r2SCAN meta-GGA run on AlPt2Ti (space group Pmmm) finished: bulk modulus = 198 GPa
r2SCAN shifted to the HSE06 gap run on LiDyZrS4 (space group Imma) finished: na(589 nm) = 2.85, refractive index at 589 nm for light polarized along b = 2.58, real part of the refractive index for E ∥ c at 589 nm = 2.75
r2SCAN meta-GGA run on FLaMoO4 (space group C2/m) finished: mean La Bader volume = 18.1 Å³, mean Mo Bader volume = 11.4 Å³, mean F Bader volume = 17.7 Å³, mean O Bader volume = 18.1 Å³
r2SCAN shifted to the HSE06 gap run on La3NOSe2 (space group C2/m) finished: direct absorption onset at α = 1 μm⁻¹ = 3.01 eV, calculated optical absorption onset relative to Eg = 0.32 eV, direct absorption onset at α = 10 μm⁻¹ = 3.48 eV, direct absorption coefficient at 589 nm = 0.00 per μm, theoretical maximum power conversion efficiency of a 0.5 μm thick solar cell from direct absorption = 4.0 %